Compound, Symmetry, Theory, Incompressibility [GPa], experiment
SrCaFe2O4, "I4/mmm, #139", SevenNet-0 (machine-learned potential), 88, -
GaAlP2, "Pmn2_1, #31", DFT (PBE), 80, -
Sn2GeSi, "R3m, #160", GFN1-xTB (tight binding), 69, -
hexagonal InN, -, PET-OMAD-S (machine-learned potential), 129, bulk modulus 126 GPa (wurtzite)